Simulation summary

Crystal & System & Theory & Breaking Cr–Cl bond length [Å] & Mayer bond index of the breaking Cr···Cl bond & Breaking H–N bond length [Å] & Mayer bond index of the breaking H···N bond & Incipient Cr–N bond distance [Å] & Mayer bond order between the bond-forming Cr and N atoms \\
\hline
saddle point for the gas-phase CrO$_{2}$Cl$_{2}$ + N$_{2}$H$_{4}$ → CrO$_{2}$(NH$_{2}$NH)Cl + HCl protonolysis reaction & reaction path with 2S+1 = 1 & ωB97X-D3(BJ) & 3.08 & 0.22 & 1.06 & 0.77 & 1.97 & 1.18 \\